DFT results

* HfP (space group P63/mmc), wavelength: 633, thickness: 10: r²SCAN, from the optical spectrum plasma energy of the free electrons 4.41 eV
* Au2Ba (space group P6/mmm): r²SCAN, from the optical spectrum plasma energy of the free electrons 4.16 eV
* PtMoMg (space group F-43m): r²SCAN, from the optical spectrum plasma energy of the free electrons 3.56 eV
* Ni2SrSi (space group Pmmn): r²SCAN, from the optical spectrum plasma energy of the free electrons 4.05 eV
* NbPbSe2 (space group P-6m2): r²SCAN, from the optical spectrum plasma energy of the free electrons 4.20 eV
* WOBr2 (space group C2/m): r²SCAN, from the optical spectrum plasma energy of the free electrons 3.36 eV
* ScCo2Ge2 (space group I4/mmm): r²SCAN, from the optical spectrum plasma energy of the free electrons 3.15 eV
* ZnCu3S8 (space group R-3): r²SCAN, from the optical spectrum plasma energy of the free electrons 3.48 eV
* Ba2N (space group R-3m): r²SCAN+D3, from the optical spectrum plasma energy of the free electrons 2.15 eV
* L21 AlNi2Sc: r²SCAN, from the optical spectrum plasma energy of the free electrons 5.41 eV
* Pt3Mg3Ge2Sb (space group Imm2): r²SCAN, from the optical spectrum plasma energy of the free electrons 5.60 eV
* Heusler AlAu2Sc: r²SCAN, from the optical spectrum plasma energy of the free electrons 6.25 eV
* BaIr2Si2 (space group I4/mmm), wavelength: 633, thickness: 10: r²SCAN, from the optical spectrum plasma energy of the free electrons 3.37 eV
* Al3CuMg2 (space group R-3m): r²SCAN, from the optical spectrum plasma energy of the free electrons 7.31 eV
* NbMoB4 (space group P6/mmm): r²SCAN, from the optical spectrum plasma energy of the free electrons 7.06 eV
* NbZrP (space group Pnma): r²SCAN, from the optical spectrum plasma energy of the free electrons 3.28 eV